DFT results

r2SCAN+rVV10 gives the reaction O-AlMeCl* + NH2 → O-AlCl(CH2)* + NH3 (hydrogen abstraction by a radical; following O-H* + AlMe2Cl → O-AlMeCl* + CH4; the grafted Al is bonded to one O and one OH of the surface) on (101) face of α-cristobalite (SiO₂) bearing 4.9 single silanols (≡Si–OH) per square nanometre (1.63 nm² cell) a ZPE(TS) − ZPE(adsorbed reactants) of -0.03 eV, a zero-point energy of the transition state relative to that of the isolated reactants of -0.02 eV and a zero-point contribution to the reaction energy, with reactants and products each at infinite separation of 0.06 eV.